First-principles data

DFT-PBEsol gives niobium a density of states within about 0.2 eV of the Fermi level of 1.528 states/eV per atom and a mean Fermi velocity of 5.614 10⁵ m/s.